First-principles data

[rev-vdW-DF2] Al/Co-terminated CoAl(110) with adsorbed AlCl2F (remark: some starts fell apart, so it may be short-lived): zero-point energy change on adsorption (ΔZPE) = 0.01 eV, net charge of the adsorbed species by Bader analysis = -0.26 e, adsorption-induced work function change at a coverage of one adsorbate per 0.91 nm² = 0.74 eV, ω_max of the adsorbate (harmonic) = 553 cm^-1
[r2SCAN+rVV10] intralayer Pt interstitial in free-standing monolayer 1T-PtSe2 (remark: the same atoms are lower as another defect; not checked against measurements): binding energy of the free neutral atom to the sheet (positive if bound) = 3.17 eV
[B2GP-PLYP-D3(BJ)//ωB97X-D3(BJ)] Si⁻ + SiCl3 channel in DEA to Si(SiCl3) in the gas phase (remark: not checked against measurements): thermochemical reaction threshold ΔE(0 K) = 1.44 eV
[r2SCAN+rVV10] coherently strained Os on Al(110), 1-monolayer film (remark: the first layer mixes with or tears the substrate; includes a change of the substrate itself): work function Φ = 4.49 eV, shortest distance between the first layer and substrate Al atoms = 2.49 Å, Bader charge q per atom, first atomic layer = -3.01 e, absolute Hirshfeld spin moment per atom of the top layer = 0.00 Bohr magnetons, d-band center of the top layer relative to the Fermi level = -1.39 eV
[ωB97M-V//ωB97X-D3(BJ)] gaseous Ni(NMe2)2, name: bis(dimethylamido)nickel (remark: a ground state's spin is unsure; spin-contaminated): energy of the optimised cation relative to the vertically ionised molecule = -0.07 eV
[scalar-relativistic MP2] isolated neutral C–Pd atom pair, collision: head-on, energy: CM frame, electronic state: lowest found (remark: not checked against measurements): minimum internuclear distance at a collision energy of 1 eV = 1.290 Å, minimum internuclear distance at a collision energy of 3 eV = 1.247 Å, minimum internuclear distance at a collision energy of 10 eV = 1.145 Å, minimum internuclear distance at a collision energy of 30 eV = 0.994 Å, minimum internuclear distance at a collision energy of 100 eV = 0.797 Å, minimum internuclear distance at a collision energy of 300 eV = 0.614 Å
[r2SCAN+rVV10] columnar-ordered In-substituted wurtzite AlN (In on 25% of cation sites, filled columns parallel to the c axis), no external stress, supercell composition Al36In12N48: average Bader charge of Al = 2.49 e, average Bader charge of In = 1.56 e, average Bader charge of N = -2.26 e
[r2SCAN-D4/SMD//B3LYP-D4] aqueous reaction H10N6Si4 (SMILES N1[SiH]2N[SiH]3N[SiH]1N[SiH](N2)N3) + H3PO4 → H13N6O4PSi4 (SMILES N[SiH]1N[SiH]2N[SiH](N1)N[SiH](OP(=O)(O)O)N2), non-ionized species at 1 mol·L⁻¹ in pure water, solvent not modeled explicitly (remark: checked against only a few measurements): free energy of reaction ΔG_r (T = 25 °C) = -144.7 kJ mol⁻¹
[PBE0-D3(BJ)//ωB97X-D3(BJ)] gas-phase dissociative electron attachment e⁻ + FeCpCl(CO) → FeCp(CO)⁻ + Cl (remark: not checked against measurements; a ground state's spin is unsure): thermochemical reaction threshold ΔE(0 K) = 2.69 eV
[rev-vdW-DF2] elementary step Hf(NH2)Cl2* → Hf(NH2)Cl* + Cl* at the Hf/N-terminated (100) surface of HfN (remark: this method puts whole depositions too far uphill; the program warned about an electronic state): reaction energy with each species adsorbed separately = -0.04 eV
[r2SCAN] tetragonal (P42/nmc) ZrO2 with Ge on 6.25% of the cation sites, clamped to the polar phase's (111) plane at +2% biaxial strain, in its own lowest orientation, one quasi-random Zr30Ge2O64 cell (remark: the same calculation in r2SCAN+rVV10 missed its lab check; the polar phase is strongly distorted; the tetragonal cell is distorted, and is tetragonal only on average): ΔE relative to the polar Pca2_1 film = -17.5 meV per formula unit
[PBEsol ΔSCF on r2SCAN+rVV10 geometries] a-SiO2 functionalized with OH at 4.1 groups/nm², C atom (bonded to 3 H and Al; C-Al 2.01 Å) of intact adsorbed AlMe3, at a coverage of 0.69/nm² (remark: not checked against measurements; one small patch, and a learned potential made the glass; the surface is metastable, as it has a lower form; at best metastable, as a reacted form is lower): C 1s core-level shift with respect to C bound to 3 H and Al in gaseous TMA = -0.82 eV
[r2SCAN] interstitial H in amorphous In-Ga-Zn oxide (In:Ga:Zn = 5:1:3), 168-atom sample no. 3, Fermi level at the conduction band minimum, against ½H2 (remark: a learned potential made the glass; not checked against measurements): site-minimum formation energy, charge +1 = -1.52 eV, formation energy at the energetically preferred site for net charge -1, taking only the hydride form for the -1 state = 1.36 eV
[r2SCAN] interstitial F in amorphous In-Ga oxide (In:Ga = 1:1), charge -1, as a fluoride ion, with F bonded to Ga at 1.82 Å, In at 2.42 Å (remark: a learned potential made the glass): highest harmonic vibrational frequency of the defect atoms (host fixed) = 496 cm^-1, AIM charge q(F) of that atom = -0.78 e
[HSE06 on r2SCAN geometries] amorphous In-Ga-Zn oxide (In:Ga:Zn = 1:1:2), O vacancy (charge +1; the missing O was bonded to 2 In and 1 Ga; nearest metals Ga at 1.8 Å, In at 2.2 Å, In at 2.2 Å, Ga at 3.3 Å and Ga at 3.5 Å) (remark: not checked against measurements; a learned potential made the glass; it may ionize in a larger cell; this form is never the stable one in HSE06): rms width of the whole ESR spectrum from In, Ga and H hyperfine coupling = 117.5 mT, rms EPR linewidth ΔB_rms (whole pattern, In, Ga and H hyperfine structure, top-contributing nucleus left out) = 58.9 mT, spin participation number divided by the number of atoms in the cell (N ≈ 160) = 0.073
[r2SCAN] Si (Fd-3m), (110) surface, 19.2 Å slab, relaxed in the 1×1 cell, cut between atomic planes 1.92 Å apart, for the outermost Si atom: out-of-plane displacement Δz from the bulk site (positive outward) = 0.19 Å, magnitude of the lateral shift from the unrelaxed bulk position = 0.14 Å, q_Bader = 0.27 e, minimum Si-Si distance = 2.328 Å
[RPBE//r2SCAN+rVV10] fivefold-coordinated site on ScF3(100), ligand transfer F* + Si(CH3)4 → CH3* + SiF(CH3)3, which hands CH3 to a top Sc atom (originally bonded to 5 F), 1.62 nm² slab cell (remark: r2SCAN+rVV10 missed its lab check on barriers): energy barrier from the adsorbed state = 2.38 eV, transition-state energy relative to the separated reactants = 2.30 eV, reverse activation energy from the adsorbed products = 1.06 eV
[harmonic transition-state theory on RPBE//rev-vdW-DF2] elementary step C2H5(ad) → CH3(ad) + CH2(ad) on ε-TaN(10-11) terminated by N atoms: decadic logarithm of the forward rate coefficient in s⁻¹ at 200 °C = 1.1, decadic logarithm of the forward rate coefficient in s⁻¹ at 300 °C = 3.3, decadic logarithm of the forward rate coefficient in s⁻¹ at 400 °C = 4.9, log10 k_b (s⁻¹ per site, unit coverages) at 300 °C = -3.5
[r2SCAN] amorphous InGaZnO4 cooled from the melt at 3 K/ps, Ga atom (bonded to 4 O at 1.82 to 1.87 Å), defect-free, melt-quenched sample 2 (remark: such values missed their lab check; a learned potential made the glass): ⁷¹Ga quadrupolar coupling constant C_Q = 12.5 MHz, electric field gradient asymmetry parameter = 0.57
[ωB97M-V without VV10//ωB97X-D3(BJ)] gaseous BH(NMe3), name: hydrido(trimethylamine)boron (remark: a ground state's spin is unsure): μ = 6.30 D
[rev-vdW-DF2//r2SCAN+rVV10] S/Mo(100) with 10.1 S atoms nm⁻² adsorbed on the originally clean surface, removal of one surface atom as Mo(g), 0.79 nm² slab cell (remark: not checked against measurements; an upper bound; r2SCAN+rVV10's magnetism here may be an artefact): ΔE_removal at the most favorable site found, with any ligands drawn from the surface = 7.54 eV
[r2SCAN+rVV10] N2O/CoSi2(111), clean surface, Si-Co-Si trilayer termination, coverage 0.91 × 10¹⁴ cm⁻², molecular state (remark: at best metastable, as a reacted form is lower in r2SCAN+rVV10): shortest N_ads–Co_surf bond distance = 1.88 Å, shortest N_ads–Si_surf bond distance = 1.81 Å, shortest O_ads–Si_surf bond distance = 1.75 Å, largest adsorption-induced change in N-O bond length = 0.192 Å, largest Δr(N–N) upon adsorption = 0.120 Å
[r2SCAN+rVV10] MgO:Be (rock salt, 1 Be_Mg in 16 f.u.), (001) epilayer, biaxial strain +1%, SG Cm (remark: not checked against measurements): Be effective coordination number = 3, greatest distance of any Be atom from its ideal site = 0.62 Å, greatest distance of any O atom from its ideal site = 0.15 Å
[B2GP-PLYP-D3(BJ)//ωB97X-D3(BJ)] gas-phase ion-pair formation e⁻ + c-C4H7F → C4H7⁺ (SMILES [CH]1CCC1) + F⁻ + e⁻, parent molecule: fluorocyclobutane (remark: not checked against measurements): thermochemical reaction threshold ΔE(0 K) = 8.42 eV
[r2SCAN] amorphous In-Zn oxide (In:Zn = 1:2), 11 non-hydroxyl O atoms (those within 4 Å of the defect) at interstitial H (charge +1; as a hydroxyl; nearest metals Zn at 2.4 Å, Zn at 2.6 Å, Zn at 2.6 Å, In at 2.7 Å and Zn at 2.8 Å) (remark: not checked against measurements; a learned potential made the glass; without the cell's charged background, about 0.2 eV higher per unit of positive charge): average defect-induced change in the initial-state O 1s binding energy of the same atoms = 0.12 eV
[r2SCAN] PtYSi (Pnma), r2SCAN-optimized geometry with lattice parameters b < a < c: ballistic conductance per unit area across the (111) plane = 0.515 ×10¹⁵ S/m²
[scalar-relativistic MP2] isolated neutral Te–Hg atom pair, lowest-energy state found, with respect to the isolated atoms (remark: not checked against measurements): pair potential V(r) at r = 0.9 Å = 561.0 eV, pair potential V(r) at r = 1 Å = 355.9 eV, pair potential V(r) at r = 1.1 Å = 226.4 eV, pair potential V(r) at r = 1.2 Å = 144.5 eV, pair potential V(r) at r = 1.3 Å = 92.73 eV, pair potential V(r) at r = 1.4 Å = 59.72 eV
[r2SCAN-D4/SMD//B3LYP-D4 with 12 explicit outer waters] ligand exchange between [SiO2(OH)2]²⁻ and C4H6O5 in water (yielding [Si(C4H3O5)(OH)3]²⁻ + H2O), ligand, in any protonation state: L-malate (remark: not checked against measurements, and ωB97M-V/SMD's mean absolute error on binding constants is 1.8 log units): log K value for the reaction at 25 °C = 8.4
[transition-state theory on rev-vdW-DF2//r2SCAN+rVV10] bare W(110), reaction HfCp(NMe2)3 → C11H22HfN3* + H* (by C-H scission; HfCp(NMe2)3 = (cyclopentadienyl)tris(dimethylamido)hafnium) at a full inhibitor layer of C6H6 (bound by C6H6 → C6H5* + ½ H2; 2.7 per nm²), less one molecule per cell,, 1.48 nm² cell, gas at 10 Pa (remark: not checked against measurements; assumes that the H is carried off; with estimated vibrations): base-10 logarithm of the per-site net rate in s⁻¹ at 150 °C, assuming no competing reactions = -2.0, base-10 logarithm of the per-site net rate in s⁻¹ at 250 °C, assuming no competing reactions = -1.2, base-10 logarithm of the per-site net rate in s⁻¹ at 350 °C, assuming no competing reactions = -2.1
[rev-vdW-DF2] SiF3N(CH3)2/PtSi(011), Si-terminated, axes b < a < c (remark: this method missed its lab check on binding energies): harmonic-oscillator adsorption free energy at 10 Pa, 200 °C = 0.62 eV, harmonic-oscillator adsorption free energy at 10 Pa, 300 °C = 0.90 eV, harmonic-oscillator adsorption free energy at 10 Pa, 400 °C = 1.18 eV
[PBE0-D3(BJ)//ωB97X-D3(BJ)] gas-phase dissociative electron attachment e⁻ + Nb(vinyl)Cl4 → Nb(vinyl)Cl3 + Cl⁻ (remark: not checked against measurements): thermochemical reaction threshold ΔE(0 K) = -0.41 eV
[ωB97M(2)//PBE0-D3(BJ)] gas-phase reaction Ti(OtBu)4 → Ti(OH)(OtBu)3 + Me2C=CH2 (remark: not checked against measurements): ΔH(298 K) of reaction = 81.8 kJ mol⁻¹